At the a collision-limit estimate on r2SCAN-D4//PBE0-D3(BJ) level, the gas-phase reaction CoCl → Co + Cl (remark: not checked against measurements) shows a maximum possible log10 k∞ at 200 °C, k∞ in s⁻¹ of -26.8, a maximum possible log10 k∞ at 300 °C, k∞ in s⁻¹ of -19.5 and a maximum possible log10 k∞ at 400 °C, k∞ in s⁻¹ of -14.4.
At the a collision-limit estimate on ωB97M-V//PBE0-D3(BJ) level, the gas-phase reaction Rh(acnac)3 → Rh(acnac)2 + acnac (acnac: 4-methylamino-3-penten-2-onato) (remark: not checked against measurements) shows a maximum possible log10 k∞ at 200 °C, k∞ in s⁻¹ of -9.0, a maximum possible log10 k∞ at 300 °C, k∞ in s⁻¹ of -3.5 and a maximum possible log10 k∞ at 400 °C, k∞ in s⁻¹ of 0.3.
According to a collision-limit estimate on ωB97M(2)//PBE0-D3(BJ), the gas-phase reaction SnEt4 → SnEt3 + Et (remark: not checked against measurements) has a maximum possible log10 k∞ at 200 °C, k∞ in s⁻¹ of -10.3, a maximum possible log10 k∞ at 300 °C, k∞ in s⁻¹ of -4.9 and a maximum possible log10 k∞ at 400 °C, k∞ in s⁻¹ of -1.2.
At the a collision-limit estimate on ωB97M-V//PBE0-D3(BJ) level, the gas-phase reaction Cu(dmp)2 → Cu(dmp) + dmp (dmp: 3-dimethylaminopropyl) (remark: not checked against measurements) shows a maximum possible log10 k∞ at 200 °C, k∞ in s⁻¹ of -0.7, a maximum possible log10 k∞ at 300 °C, k∞ in s⁻¹ of 3.2 and a maximum possible log10 k∞ at 400 °C, k∞ in s⁻¹ of 6.0.
At the a collision-limit estimate on PBE0-D3(BJ) level, the gas-phase reaction [Sr(OiPr)2]2 → 2 Sr(OiPr)2 (remark: not checked against measurements) shows a maximum possible log10 k∞ at 200 °C, k∞ in s⁻¹ of -5.8, a maximum possible log10 k∞ at 300 °C, k∞ in s⁻¹ of -1.0 and a maximum possible log10 k∞ at 400 °C, k∞ in s⁻¹ of 2.4.
According to a collision-limit estimate on PBE0-D3(BJ), the gas-phase reaction PdI → Pd + I (remark: not checked against measurements) has a maximum possible log10 k∞ at 200 °C, k∞ in s⁻¹ of -8.6, a maximum possible log10 k∞ at 300 °C, k∞ in s⁻¹ of -4.7 and a maximum possible log10 k∞ at 400 °C, k∞ in s⁻¹ of -2.0.
At the a collision-limit estimate on ωB97M(2)//PBE0-D3(BJ) level, the gas-phase reaction SiMe3(NiPr2) → SiMe3 + NiPr2 (remark: not checked against measurements) shows a maximum possible log10 k∞ at 200 °C, k∞ in s⁻¹ of -22.7, a maximum possible log10 k∞ at 300 °C, k∞ in s⁻¹ of -15.3 and a maximum possible log10 k∞ at 400 °C, k∞ in s⁻¹ of -10.1.
At the a collision-limit estimate on ωB97M(2)//PBE0-D3(BJ) level, the gas-phase reaction InMe2(tBu) → InMe2 + tBu (remark: not checked against measurements) shows a maximum possible log10 k∞ at 200 °C, k∞ in s⁻¹ of -5.5, a maximum possible log10 k∞ at 300 °C, k∞ in s⁻¹ of -1.2 and a maximum possible log10 k∞ at 400 °C, k∞ in s⁻¹ of 1.8.
According to a collision-limit estimate on r2SCAN-D4//PBE0-D3(BJ), the gas-phase reaction AlBr3(NH2Me) → AlBr3 + MeNH2 (remark: not checked against measurements) has a maximum possible log10 k∞ at 200 °C, k∞ in s⁻¹ of -0.4, a maximum possible log10 k∞ at 300 °C, k∞ in s⁻¹ of 2.9 and a maximum possible log10 k∞ at 400 °C, k∞ in s⁻¹ of 5.1.
According to a collision-limit estimate on CCSD(T)//PBE0-D3(BJ), the gas-phase reaction MoI5 → MoI4 + I (remark: not checked against measurements) has a maximum possible log10 k∞ at 200 °C, k∞ in s⁻¹ of 8.5, a maximum possible log10 k∞ at 300 °C, k∞ in s⁻¹ of 9.9 and a maximum possible log10 k∞ at 400 °C, k∞ in s⁻¹ of 10.8.
According to a collision-limit estimate on r2SCAN-D4//PBE0-D3(BJ), the gas-phase reaction GaH3(py) → GaH3 + pyridine (py: pyridine) (remark: not checked against measurements) has a maximum possible log10 k∞ at 200 °C, k∞ in s⁻¹ of 5.7, a maximum possible log10 k∞ at 300 °C, k∞ in s⁻¹ of 7.6 and a maximum possible log10 k∞ at 400 °C, k∞ in s⁻¹ of 9.0.
According to a collision-limit estimate on r2SCAN-D4//PBE0-D3(BJ), the gas-phase reaction Zr(SiH3)Cl3 → Zr(SiH3)Cl2 + Cl (remark: not checked against measurements) has a maximum possible log10 k∞ at 200 °C, k∞ in s⁻¹ of -37.8, a maximum possible log10 k∞ at 300 °C, k∞ in s⁻¹ of -28.1 and a maximum possible log10 k∞ at 400 °C, k∞ in s⁻¹ of -21.3.
At the a collision-limit estimate on ωB97M(2)//PBE0-D3(BJ) level, the gas-phase reaction Lu(NEt2)3 → Lu(NEt2)2 + NEt2 (remark: not checked against measurements) shows a maximum possible log10 k∞ at 200 °C, k∞ in s⁻¹ of -18.4, a maximum possible log10 k∞ at 300 °C, k∞ in s⁻¹ of -11.6 and a maximum possible log10 k∞ at 400 °C, k∞ in s⁻¹ of -6.8.
According to a collision-limit estimate on r2SCAN-D4//PBE0-D3(BJ), the gas-phase reaction Pb(NMe2)2 → Pb(NMe2) + NMe2 (remark: not checked against measurements) has a maximum possible log10 k∞ at 200 °C, k∞ in s⁻¹ of 0.0, a maximum possible log10 k∞ at 300 °C, k∞ in s⁻¹ of 3.3 and a maximum possible log10 k∞ at 400 °C, k∞ in s⁻¹ of 5.7.
According to a collision-limit estimate on ωB97M-V//PBE0-D3(BJ), the gas-phase reaction Si(NMe2)(OH)3 → Si(OH)3 + NMe2 (remark: not checked against measurements) has a maximum possible log10 k∞ at 200 °C, k∞ in s⁻¹ of -27.8, a maximum possible log10 k∞ at 300 °C, k∞ in s⁻¹ of -19.5 and a maximum possible log10 k∞ at 400 °C, k∞ in s⁻¹ of -13.7.
At the a collision-limit estimate on CCSD(T)//PBE0-D3(BJ) level, the gas-phase reaction InCl3(AsH3) → InCl3 + AsH3 (remark: not checked against measurements) shows a maximum possible log10 k∞ at 200 °C, k∞ in s⁻¹ of 10.8, a maximum possible log10 k∞ at 300 °C, k∞ in s⁻¹ of 11.9 and a maximum possible log10 k∞ at 400 °C, k∞ in s⁻¹ of 12.6.
At the a collision-limit estimate on r2SCAN-D4//PBE0-D3(BJ) level, the gas-phase reaction B(vinyl)3 → B(vinyl)2 + vinyl (remark: not checked against measurements) shows a maximum possible log10 k∞ at 200 °C, k∞ in s⁻¹ of -23.8, a maximum possible log10 k∞ at 300 °C, k∞ in s⁻¹ of -16.1 and a maximum possible log10 k∞ at 400 °C, k∞ in s⁻¹ of -10.6.
According to a collision-limit estimate on CCSD(T)//PBE0-D3(BJ), the gas-phase reaction SeMeF → SeMe + F (remark: not checked against measurements) has a maximum possible log10 k∞ at 200 °C, k∞ in s⁻¹ of -20.0, a maximum possible log10 k∞ at 300 °C, k∞ in s⁻¹ of -13.7 and a maximum possible log10 k∞ at 400 °C, k∞ in s⁻¹ of -9.2.
At the a collision-limit estimate on PBE0-D3(BJ) level, the gas-phase reaction HfCl3(OAc) → HfCl3 + OAc (remark: not checked against measurements) shows a maximum possible log10 k∞ at 200 °C, k∞ in s⁻¹ of -38.3, a maximum possible log10 k∞ at 300 °C, k∞ in s⁻¹ of -28.2 and a maximum possible log10 k∞ at 400 °C, k∞ in s⁻¹ of -21.2.
At the a collision-limit estimate on ωB97M-V//PBE0-D3(BJ) level, the gas-phase reaction SnMe3(NHMe) → SnMe3 + NHMe (remark: not checked against measurements) shows a maximum possible log10 k∞ at 200 °C, k∞ in s⁻¹ of -13.3, a maximum possible log10 k∞ at 300 °C, k∞ in s⁻¹ of -7.8 and a maximum possible log10 k∞ at 400 °C, k∞ in s⁻¹ of -3.9.
At the a collision-limit estimate on CCSD(T)//PBE0-D3(BJ) level, the gas-phase reaction In(mmp) → In + mmp (mmp: 1-methoxy-2-methyl-2-propoxo) (remark: not checked against measurements; spin-orbit coupling is treated only roughly) shows a maximum possible log10 k∞ at 200 °C, k∞ in s⁻¹ of -24.8, a maximum possible log10 k∞ at 300 °C, k∞ in s⁻¹ of -17.6 and a maximum possible log10 k∞ at 400 °C, k∞ in s⁻¹ of -12.5.
According to a collision-limit estimate on PBE0-D3(BJ), the gas-phase reaction MoCl4(OH) → MoCl3(OH) + Cl (remark: not checked against measurements) has a maximum possible log10 k∞ at 200 °C, k∞ in s⁻¹ of -6.7, a maximum possible log10 k∞ at 300 °C, k∞ in s⁻¹ of -2.5 and a maximum possible log10 k∞ at 400 °C, k∞ in s⁻¹ of 0.4.
According to a collision-limit estimate on r2SCAN-D4//PBE0-D3(BJ), the gas-phase reaction [Zn(OSiMe3)2]2 → 2 Zn(OSiMe3)2 (remark: not checked against measurements) has a maximum possible log10 k∞ at 200 °C, k∞ in s⁻¹ of 3.9, a maximum possible log10 k∞ at 300 °C, k∞ in s⁻¹ of 7.1 and a maximum possible log10 k∞ at 400 °C, k∞ in s⁻¹ of 9.3.
At the a collision-limit estimate on ωB97M-V//PBE0-D3(BJ) level, the gas-phase reaction NbEtCl4 → NbCl4 + Et (remark: not checked against measurements) shows a maximum possible log10 k∞ at 200 °C, k∞ in s⁻¹ of 3.8, a maximum possible log10 k∞ at 300 °C, k∞ in s⁻¹ of 6.6 and a maximum possible log10 k∞ at 400 °C, k∞ in s⁻¹ of 8.5.
At the a collision-limit estimate on r2SCAN-D4//PBE0-D3(BJ) level, the gas-phase reaction Cr(CO)5(NCMe) → Cr(CO)4(NCMe) + CO (NCMe: acetonitrile) (remark: not checked against measurements) shows a maximum possible log10 k∞ at 200 °C, k∞ in s⁻¹ of 0.6, a maximum possible log10 k∞ at 300 °C, k∞ in s⁻¹ of 3.8 and a maximum possible log10 k∞ at 400 °C, k∞ in s⁻¹ of 6.1.
According to a collision-limit estimate on r2SCAN-D4//PBE0-D3(BJ), the gas-phase reaction B(OSiMe3)3 → B(OSiMe3)2 + OSiMe3 (remark: not checked against measurements) has a maximum possible log10 k∞ at 200 °C, k∞ in s⁻¹ of -43.8, a maximum possible log10 k∞ at 300 °C, k∞ in s⁻¹ of -32.3 and a maximum possible log10 k∞ at 400 °C, k∞ in s⁻¹ of -24.3.
According to a collision-limit estimate on ωB97M(2)//PBE0-D3(BJ), the gas-phase reaction SnH2Et2 → SnHEt2 + H (remark: not checked against measurements) has a maximum possible log10 k∞ at 200 °C, k∞ in s⁻¹ of -18.3, a maximum possible log10 k∞ at 300 °C, k∞ in s⁻¹ of -12.1 and a maximum possible log10 k∞ at 400 °C, k∞ in s⁻¹ of -7.8.
According to a collision-limit estimate on r2SCAN-D4//PBE0-D3(BJ), the gas-phase reaction GeCl3 → GeCl2 + Cl (remark: not checked against measurements) has a maximum possible log10 k∞ at 200 °C, k∞ in s⁻¹ of -6.6, a maximum possible log10 k∞ at 300 °C, k∞ in s⁻¹ of -2.6 and a maximum possible log10 k∞ at 400 °C, k∞ in s⁻¹ of 0.2.
At the a collision-limit estimate on ωB97M(2)//PBE0-D3(BJ) level, the gas-phase reaction Ti(C5Me5)Br3 → Ti(C5Me5)Br2 + Br (remark: not checked against measurements; the functionals disagree widely) shows a maximum possible log10 k∞ at 200 °C, k∞ in s⁻¹ of -18.3, a maximum possible log10 k∞ at 300 °C, k∞ in s⁻¹ of -12.1 and a maximum possible log10 k∞ at 400 °C, k∞ in s⁻¹ of -7.8.
At the a collision-limit estimate on ωB97M-V//PBE0-D3(BJ) level, the gas-phase reaction BMe2(OH) → BMe(OH) + Me (remark: not checked against measurements) shows a maximum possible log10 k∞ at 200 °C, k∞ in s⁻¹ of -29.9, a maximum possible log10 k∞ at 300 °C, k∞ in s⁻¹ of -21.5 and a maximum possible log10 k∞ at 400 °C, k∞ in s⁻¹ of -15.5.
At the a collision-limit estimate on PBE0-D3(BJ) level, the gas-phase reaction In(NH2)2(NMe2) → In(NH2)2 + NMe2 (remark: not checked against measurements) shows a maximum possible log10 k∞ at 200 °C, k∞ in s⁻¹ of -5.1, a maximum possible log10 k∞ at 300 °C, k∞ in s⁻¹ of -0.9 and a maximum possible log10 k∞ at 400 °C, k∞ in s⁻¹ of 2.1.
At the a collision-limit estimate on PBE0-D3(BJ) level, the gas-phase reaction WOF4(OH2) → WOF4 + H2O (remark: not checked against measurements) shows a maximum possible log10 k∞ at 200 °C, k∞ in s⁻¹ of 9.3, a maximum possible log10 k∞ at 300 °C, k∞ in s⁻¹ of 10.5 and a maximum possible log10 k∞ at 400 °C, k∞ in s⁻¹ of 11.3.